PBE predicts that GaGeTaO6 (#102) (pressurized to 7.5 GPa) has a computed minimum vertical band gap of 2.134 eV. HSE06 predicts that MgZnNF (#187) ((0001) biaxial strain, ε = -1%) has a computed minimum vertical band gap of 1.014 eV. PBE0@PBE gives a two-dimensional (2D) nanosheet of stannic sulfide (SnS2) (under an in-plane biaxial strain of +0.75%) a computed minimum vertical band gap of 3.477 eV. LDA gives ordered Al0.6In0.2Ga0.2N (#160) a computed minimum vertical band gap of 3.207 eV. HSE06 gives perovskite-type RbNbO3 (Amm2) a computed minimum vertical band gap of 4.348 eV. AM05 gives Y3TaO7 (Cmme) a computed minimum vertical band gap of 2.200 eV. HSE06@PBE gives Li2GeMoO6 (#148) (pressurized to 4 GPa) a computed minimum vertical band gap of 4.395 eV. HSE03 gives titanium(IV) oxide (TiO2) (#87) a computed minimum vertical band gap of 3.549 eV. Experimentally, TiO2 (anatase, I41/amd) has a smallest direct gap of 3.5 eV. HSE06@PBE predicts that ordered Sn0.75Ge0.25SSe (#164) has a computed minimum vertical band gap of 1.051 eV. GW (G₀W₀@PBE) gives zinc blende aluminum monophosphide (#216) ((110) biaxial strain, ε = +0.5%) a computed minimum vertical band gap of 4.011 eV. As measured, unstrained AlP (zincblende, F-43m) has a smallest direct gap of 3.62 eV (300 K, excitonic gap, photoluminescence). r2SCANh gives beta-trimagnesium diarsenide a computed minimum vertical band gap of 2.113 eV. In the lab, Mg3As2 (cubic, Ia-3) shows a band gap of 2.6 eV. HSEsol gives a two-dimensional (2D) nanosheet of ordered Hg0.5Zn0.5Br2 (with the lattice vectors of CdZnBr4) a computed minimum vertical band gap of 3.152 eV. PBE0@PBE gives Zn2SO4 (#13) ((001)-plane biaxial strain: +1.5%, cell clamped out of plane) a computed minimum vertical band gap of 4.874 eV. r2SCANh predicts that Au4NF (#215) has a computed minimum vertical band gap of 0.634 eV. MS2 predicts that a two-dimensional (2D) nanosheet of dibismuth tritelluride (Bi2Te3) (under an in-plane biaxial strain of +1%) has a computed minimum vertical band gap of 1.274 eV. PBEsol gives TiSe2O6 (#14) ((100) biaxial strain, ε = -3%) a computed minimum vertical band gap of 2.488 eV. HSE06@PBE gives Ge3HfO8 (#71) (uniaxial strain ∥ [010]: +1.5%, transverse dimensions constant) a computed minimum vertical band gap of 3.193 eV. HSE06@PBE predicts that BeLa2Sb2Te (#187) has a computed minimum vertical band gap of 1.667 eV. HSE06@PBE gives La2YLuO6 (#6) a computed minimum vertical band gap of 5.614 eV. revPBE gives ordered Sr0.5Ca0.5ZrO3 (#44) (pressurized to 15 GPa) a computed minimum vertical band gap of 3.954 eV. PBEsol0 gives lead titanium oxide (PbTiO3) (#160) (uniaxial strain ε = +2% along [0001]) a computed minimum vertical band gap of 4.255 eV. r2SCAN predicts that Sr2CaZr2O7 (#107) has a computed minimum vertical band gap of 3.938 eV. r2SCAN predicts that ZnGeN2 (P21/c) has a computed minimum vertical band gap of 1.996 eV. When ZnGeN2 (orthorhombic, Pna21) is measured, the band gap is 3.3 eV (direct). PBE0 predicts that LiAgSe (#129) ((001) biaxial strain, ε = +2%) has a computed minimum vertical band gap of 2.494 eV.